DFT results

- gaseous PdCl2(cod), name: dichloro(1,5-cyclooctadiene)palladium: ωB97M-V//ωB97X-D3(BJ) Cl(3p) character of the hole left by vertical ionisation 80 %, Pd(4d) character of the hole left by vertical ionisation 13 %, C(2p) character of the hole left by vertical ionisation 5 %, RMS radius of the vertically ionized orbital 1.8 Å
- gaseous NbCl5(OMe2), name: pentachloro(dimethyl ether)niobium: ωB97M-V//ωB97X-D3(BJ) Cl(3p) character of the hole left by vertical ionisation 100 %, RMS radius of the vertically ionized orbital 2.3 Å